compound  space group  case  method  remark  energy of substitution [eV]
Co3Si  P63/mmc  As substituting for Si, 1 in 6  DFT-r2SCAN  doubtful: the cells may be in different spin or electronic states, so their differences needn't come from the stated change  1.31
PoSbI  C2/m, no. 12  Sn_Sb center, 1 out of 12  rVV10  -  -0.01
gamma titanium aluminide  -  Hf_Ti center, 1 out of 16  DFT-r2SCAN  -  0.22
calcium metavanadate  C2/m, no. 12  S_O center (site 1 of 3), 1 out of 36  DFT (LDA)  doubtful: it includes the strain energy of another functional's geometry  3.07
Ir3Co4Ag  P2/m  Mn substituting for Co (site 1 of 3), 1 in 16  DFT-PBEsol  -  -0.19
MgZn2S3  P31m, no. 157  P_S center (next to 4 Zn), 1 out of 18  DFT-HSE06  doubtful: it includes the strain energy of another functional's geometry  3.06
Ba2Sr2Sb2O  I4/mmm  Bi substituting for Sb, 1 in 10  DFT-r2SCAN  -  0.35
Rh4Sn3As  Pm  Pd substituting for Rh (next to 1 As, 2 Rh and 5 Sn), 1 in 16  PET-OMat-S (machine-learned potential)  -  -0.14
Sr2RuCo3Ge4  C222, no. 21  Ir_Co center (site 2 of 3), 1 out of 9  DFT-r2SCAN  -  -0.99
GaAl3As4  P3m1  Zn substituting for Al (site 2 of 3), 1 in 12  DFT (LDA)  doubtful: it includes the strain energy of another functional's geometry  1.16
Pt2CuAl  P4/mmm  Rh substituting for Pt, 1 in 16  DFT-r2SCAN  -  0.38
Cd5ZnS5Se  R3, no. 146  Br_S center (site 3 of 3), 1 out of 10  DFT-HSE06  doubtful: it includes the strain energy of another functional's geometry  1.21
corundum-type indium sulfide  -  Ni_In center, 1 out of 12  SevenNet-0 (machine-learned potential)  -  1.57
ScNi2Al2  P4/nmm, no. 129  Lu_Sc center, 1 out of 8  DFT-HSE06  doubtful: it includes the strain energy of another functional's geometry  -0.12
Hf2ZrTiO8  P-42m  V substituting for Ti, 1 in 4  SCAN+rVV10  doubtful: it includes the strain energy of another functional's geometry  2.42
Mg2Fe3P  R-3m  Ru substituting for Fe, 1 in 12  PET-OMat-S (machine-learned potential)  not the ground state  -0.11
CaMgLa2  P4/mmm  Zr substituting for Ca, 1 in 8  DFT (LDA)  doubtful: it includes the strain energy of another functional's geometry  0.73
triclinic bismuth niobate  -  Sb_Bi center (6-fold site), 1 out of 4  DFT-PBEsol  -  0.18
MgPd2Cu  I4/mmm, no. 139  Au_Pd center (site 1 of 2), 1 out of 16  r2SCAN+SOC  doubtful: it includes the strain energy of another functional's geometry  0.23
MAX-phase Mo2GaC  -  Nb_Mo center, 1 out of 16  DFT-r2SCAN  -  -0.99
TmNi4Au  F-43m, no. 216  Cd_Au center, 1 out of 4  PET-OMat-S (machine-learned potential)  -  0.21
Ca2LaCu  P4mm, no. 99  Ag_Cu center, 1 out of 8  DFT-r2SCAN  -  -0.35
MgIrO4  Pnc2, no. 30  S_O center (next to 2 Ir and 1 Mg), 1 out of 16  r2SCAN+rVV10  doubtful: it includes the strain energy of another functional's geometry  1.74
Sr3Au2Rh2Ge4  C2/m, no. 12  Ir_Rh center, 1 out of 6  DFT-PBEsol  -  0.31
Pd5AgP  P4/mmm  Hg substituting for Ag, 1 in 4  PET-OMat-S (machine-learned potential)  -  -0.40
V6Cr7  R-3m, no. 166  Zr_V center (15-fold site), 1 out of 24  mBEEF  doubtful: it includes the strain energy of another functional's geometry  0.45
FePt2Sn4  P-1, no. 2  Ru_Fe center, 1 out of 4  DFT-PBEsol  -  0.04
ThSnI6  P-31c, no. 163  Sc_Th center, 1 out of 4  PET-OMat-S+D3(BJ) (machine-learned potential)  -  1.08
OsHCl6  C2/m, no. 12  Ir_Os center, 1 out of 4  r2SCAN+rVV10  -  0.65
GdIr2Si2  I4/mmm  As substituting for Si, 1 in 10  PET-OMat-S (machine-learned potential)  not the ground state  1.04
Cu3AsS4  P-43m, no. 215  Ge_As center, 1 out of 4  DFT-PBEsol  -  -1.09
ordered ZnS0.2Se0.8  I-4, no. 82  Te_Se center, 1 out of 16  r2SCAN+D3(BJ)  doubtful: it includes the strain energy of another functional's geometry  0.78